Computed values

Crystal, Space group, Case, Functional, Remark, Result, observed
rhombohedral Ir1 Ni3 Sc2, R-3m, "Mn substituting for Sc, site fraction 1/8", PBEsol, -, substitutional energy 1.76 eV, -
hexagonal Cu1 Sb1 Yb1, P63/mmc, -, MVS, doubtful, N(E) within ~0.4 eV of E_F 0.070 states/eV per atom, -
rhombohedral Lu2 Mo1 N6 W1, R3, -, SevenNet-0 (machine-learned potential), -, formation enthalpy -0.98 eV/atom, -
tetragonal Al15 Ir8 Pb1 Ta8, I4mm, -, r2SCAN, -, N(E) within ~0.4 eV of E_F 0.269 states/eV per atom, -
rhombohedral Na2 O6 Te1 Zr1, R-3, "Ta substituting for Zr, site fraction 1/4", PBEsol, -, reflectivity R(λ = 589 nm) 11.37 %; refractive index at 589 nm 2.017; 589 nm extinction coefficient 0.027; refractive index at 193 nm 1.618; 193 nm extinction coefficient 1.014, -
rhombohedral Cu1 Ga1 Ni1 Sr1, R3m, "Li substituting for Cu, site fraction 1/8", HSE06, -, substitutional energy 0.20 eV, -
face-centered cubic Pt, -, "(110) surface, 9.7 Å slab", PBEsol, -, work function 5.32 eV, "work function = 5.84 eV (single crystal, (110) face, field emission)"
tetragonal As2 Co1 Ru1 Sr1, I-4m2, "neutral Sr vacancy defect, 25-atom supercell, elemental reference states", rev-vdW-DF2, doubtful: it includes the strain energy of another functional's geometry, energy of formation 2.65 eV, -
Ca8Rh, Fm-3m, "(111) surface, 19.1 Å film", HSE06, doubtful: it includes the strain energy of another functional's geometry, γ_surf 0.39 J/m^2, -
tetragonal Ag1 Bi2 Sb1 Te4, I4/mmm, -, OFR2, doubtful: it includes the strain energy of another functional's geometry, formation enthalpy -0.06 eV/atom, -
cubic S8 Sc6 Zr1, Fm-3m, "neutral Sc vacancy defect, supercell of 30 atoms", HISS, -, N(E) within ~0.4 eV of E_F 0.345 states/eV per atom, -
monoclinic In1 N4 Sc2 Y1, P2/m, -, PBEsol, -, calculated largest spacing between adjacent energy levels near the Fermi level 0.707 eV; calculated energy gap between occupied and unoccupied states 0.707 eV, -